{"formula": "ordered CaPt2Ga1.5Al0.5", "sg": "P-4m2, No. 115", "xc": "r²SCAN", "avg. Bader charge (Ca) [e]": 1.45, "avg. Bader charge (Pt) [e]": -1.54, "avg. Bader charge (Ga) [e]": 0.45, "avg. Bader charge (Al) [e]": 1.90}
{"formula": "Al2Au2CaMg", "sg": "P-3m1, No. 164", "xc": "r²SCAN", "interband contribution to ε2 at 3 eV": 15, "interband contribution to ε2 at 5 eV": 5.0}
{"formula": "Al2AuPd8", "sg": "C2/m, No. 12", "xc": "r²SCAN", "interband contribution to ε2 at 0.5 eV": 59, "interband contribution to ε2 at 0.75 eV": 49, "interband contribution to ε2 at 1 eV": 44, "interband contribution to ε2 at 1.25 eV": 31, "interband contribution to ε2 at 1.5 eV": 25, "interband contribution to ε2 at 2 eV": 17}
{"formula": "Sr3Ir3Si2", "sg": "Pnma", "xc": "r²SCAN", "nearest-neighbour Ir–Si distance [Å]": 2.40, "nearest-neighbour Sr–Ir distance [Å]": 2.86}
{"formula": "AgMg4Pt3", "sg": "R-3m, No. 166", "xc": "r²SCAN", "real permittivity ε′ at 633 nm": -12, "absorptive part ε2 of the complex permittivity for 633 nm light": 13}
{"formula": "KLiMnI4", "sg": "I-4", "xc": "r²SCAN+U+rVV10", "energy above the hull (EAH) [meV per atom]": 58, "D_calc [g/cm3]": 3.71, "formation enthalpy with spin-orbit coupling [eV/atom]": -1.164}
{"formula": "CrMgO12P3Ti", "sg": "R3c, No. 161", "xc": "r²SCAN+U", "per-atom electron population of the occupied O(2p) states": 5.1, "occupied O 2p band center relative to the valence band maximum [eV]": -3.83}
{"formula": "AgMoNbO6", "sg": "P-31c, No. 163", "xc": "r²SCAN", "elastic constant C11 [GPa]": 216, "elastic constant C12 [GPa]": 148, "elastic constant C13 [GPa]": 37.5, "elastic constant C33 [GPa]": 70.2, "elastic constant C44 [GPa]": 15.5, "elastic constant C15 [GPa]": 2.2}
{"formula": "Al3HfRu4", "sg": "Pmmm, No. 47", "xc": "r²SCAN", "electronic DOS at the Fermi energy [per eV per atom]": 0.73}
{"formula": "Ba2CoCu2O2S2", "sg": "I4/mmm, No. 139", "xc": "r²SCAN", "B/G": 1.98, "compressional wave velocity [km/s]": 4.89, "sound velocity vT (shear mode) [km/s]": 2.68, "average acoustic velocity [km/s]": 2.99, "Debye temperature [K]": 345, "theoretical minimum κL [W/(m K)]": 0.85}
{"formula": "Li2NbS4Tl", "sg": "I-42m, No. 121", "xc": "r²SCAN shifted to the HSE06 gap", "ordinary-ray index of refraction at a wavelength of 589 nm": 2.88, "refractive index along the c axis at 589 nm": 2.68}
{"formula": "C15H12F3N3", "sg": "P-1", "xc": "r²SCAN+rVV10", "effective mass of electrons at an angle of 9° to the crystallographic a axis [m_e]": 3.8, "me* at 7° from [11−1] [m_e]": 18}